DFT results

According to HSE06, KGdSeS [P2/m] has a net moment of 1.8 μB per atom.
At the HSE06 level, SrEu₂Bi₂ [P3̄m1] shows a net moment of 2.8 μB per atom.
According to SOGGA, FePt₄Pd₃ [I4/mmm] has a net moment of 0.7 μB per atom.
According to r2SCAN, MnCuCo₄Sn₂ [P4/mmm] (1:1 superlattice) (remark: doubtful: it relaxed to a cell whose proportions differ from the given one's by over 8%) has a net moment of 1.0 μB per atom.